compound	case	functional	remark	effective U for charge state 0 [eV]	effective U for charge state -1 [eV]
C at an interstitial site near the interface between (1-100)-oriented 4H-SiC and its SiO<sub>2</sub> overlayer	defect bonded to 1 O and 1 Si at q = +2 and to 1 O and 2 Si at q = -2, located in amorphous SiO<sub>2</sub> 5.1 Å from interface 2	HSE06 hybrid DFT	one site in one model; includes a wider rearrangement of the stack; its depth differs with its charge; this method missed its lab check	2.54	0.98